Calculated properties

formula & system & method & remark & ΔH(298 K) relative to separated reactants [kJ mol⁻¹] \\
\hline
reactant complex of the gas-phase abstraction Rh(EtCp)(CO)2 + CH3 → Rh(cyclo[C(CHCH3)CHCHCHCH])(CO)2 + CH4 & spin-1/2 state & r²SCAN-D4//ωB97X-D3(BJ) & not checked against measurements & -3.9 \\
reactant complex of the gas-phase protolysis MnCp2 + CH3C(O)OH → Mn(CH3C(O)O)Cp + CpH & sextet & PBE0-D3(BJ)//ωB97X-D3(BJ) & not checked against measurements; a ground state's spin is unsure & -30.7 \\
reactant complex of the gas-phase oxidative addition Ru(chd)(CO)2 + PH3 → RuH(PH2)(chd)(CO)2 & singlet; chd: 1,3-cyclohexadiene & ωB97M-V//ωB97X-D3(BJ) & not checked against measurements & -148.8 \\
product complex of the gas-phase ligand exchange Sc(N(CH3)2)3 + Si2H6 → ScH(N(CH3)2)2 + CH3N(CH3)SiH2SiH3 & multiplicity: singlet & PW6B95-D3(BJ)//ωB97X-D3(BJ) & not checked against measurements & -60.1 \\